YSc5Ga6O18 in P3
functional: HSE06
energy of mixing ΔE_mix (reference states: YGaO3 and ScGaO3, both in space group P63cm): 2.529 meV atom⁻¹

Ni2Cu3Al2In3 in Cm
functional: mBEEF
remark: doubtful: it includes the strain energy of another functional's geometry
formation energy per atom: -0.23 eV per atom